* rock salt LaAs (space group Fm-3m): HSE06 + spin-orbit coupling Seebeck coefficient S (undoped, DOS scattering, 300 K) -31 uV/K, Seebeck coefficient S (undoped, DOS scattering, 600 K) -37 uV/K, Seebeck coefficient S (undoped, DOS scattering, 900 K) -41 uV/K
* AlCaSiH (space group P3m1): r2SCAN vibrational Helmholtz free energy at 50 K 77 meV/atom, vibrational Helmholtz free energy at 100 K 76 meV/atom, vibrational Helmholtz free energy at 200 K 65 meV/atom, vibrational Helmholtz free energy at 298 K 48 meV/atom, vibrational Helmholtz free energy at 600 K -41 meV/atom, vibrational Helmholtz free energy at 1000 K -212 meV/atom